IrSbP [No. 14], P-site O (OP) / r²SCAN with HSE06 band edges (remark: further charges may be stable) / transition level above valence band (+1/-1): 0.70 eV / transition level below conduction band (+1/-1): 0.76 eV
Ba₃V₂O₃S₄(101̄1) [No. 173], BaS-terminated, with S beneath, from the bulk band edges / DFT (r2SCAN) / electron affinity: 3.85 eV
SiO2 [Cc], (110) surface, ending in O over Si, from the bulk band edges / hybrid DFT (HSE06) / ionization energy: 9.48 eV; vs experiment: SiO2 (amorphous): ionisation energy = 9.4 eV
RbDyO2 [R-3m], O vacancy / r²SCAN with HSE06 band edges (remark: further charges may be stable) / unpaired electrons (charge +2): 0.00 / unpaired electrons (charge +1): 1 / unpaired electrons (charge 0): 0.00
Mn₂CrSbO₆(010) [No. 14], terminated by 2 O, with MnO beneath / r²SCAN+U / filled surface states above valence top: 0.21 eV / empty surface states below conduction bottom: 0.74 eV / tensile surface stress averaged over directions: 1.2 N/m
tetragonal tin monoxide, Y-F pair (YSn–FO) / hybrid DFT (HSE06) (remark: F_O–Y_Sn(+2) has rearranged away from the named sites) / net spin moment (charge +2): 0 μB
CdGeAsP [No. 9], Ge-site Ni (NiGe), growth conditions most conducive to defect formation / r²SCAN with HSE06 band edges / formation energy with Fermi level in mid gap: 1.93 eV
cubic scandium nitride, N-site vacancy (VN) / r²SCAN with HSE06 band edges (remark: further charges may be stable; Its formation energy is below zero at every Fermi level, so either the crystal takes up this defect in bulk, or a competing phase that would limit it isn't listed) / unpaired electrons (charge +2): 1